Simulation summary

formula	case	theory	remark	a_iso(²⁷Al) [MHz]	axial part b of the aluminum-27 hyperfine interaction (A∥ = A_iso + 2b) [MHz]
sapphire (aluminum oxide)	Ca-Ca pair (Ca_{Al}–Ca_{Al}), charge -1, spin 1/2, about C1 symmetry, nucleus: Al with 6 O at 1.82 to 1.97 Å, 1.92 Å from the atom with the most spin	DD-PBE0 on HSE06 geometries	the isotropic part lacks core polarization	-19.7	0.55